Simulation summary

r2SCAN+rVV10 run on SiO₂(101) (α-cristobalite, 4.9 single silanols/nm²), band of the O-H stretch of hydrogen-bonded OH bonded to Si (the higher in wavenumber of 2 such; one mode per cell) at the reacting site after the step Hf-O-H* + InMe3 → Hf-O-InMe2* + CH4 (earlier: HfCl4 binds at O-H and loses Cl as HCl, then H2O replaces the grafted group's Cl with OH, releasing HCl (three times)), cell covering 1.6 square nanometres (remark: not checked against measurements; the product may have lower forms) finished: IR band intensity per simulation cell (electric field along the surface normal) = 180 km/mol